binary-encounter-Bethe (BEB) theory on G0W0 levels//ωB97X-D3(BJ) predicts that gaseous TiF4 (name: titanium tetrafluoride) (remark: not checked against measurements) has a total electron-impact ionization cross section at 500 eV of 4.81 Å² and a total electron-impact ionization cross section at 1000 eV of 3.08 Å².